Computed values

PBEsol on rescaled r2SCAN geometries predicts that a free-standing (11-20) slab, 0.68 nm thick, of ruthenium [#194] (5 atomic layers, 300 K, current along [0001]) (remark: not checked against measurements; functionals differ widely on its moments) has a Sharvin conductance per unit width with E_F shifted by -0.2 eV of 11.0 G₀/nm, a Sharvin conductance per unit width with E_F shifted by -0.1 eV of 12.6 G₀/nm, a Sharvin conductance per unit width with E_F shifted by +0.1 eV of 12.5 G₀/nm and a Sharvin conductance per unit width with E_F shifted by +0.2 eV of 12.3 G₀/nm.
hybrid DFT (HSE06) predicts that Lu_Hf in monoclinic hafnium oxide [#14] (in its lowest form at each charge) (remark: not checked against measurements) has a lowest diagonal component of the elastic dipole tensor in its principal axes, for charge state -1 and a Fermi level at the valence band edge (positive if it swells the crystal) of 4.4 eV, an elastic dipole P_mid (intermediate eigenvalue, positive for outward expansion of the crystal), charge -1, E_F = VBM of 6.4 eV and a largest principal value of the elastic dipole tensor in charge state -1 with the Fermi level at the VBM (positive for lattice expansion) of 10.4 eV.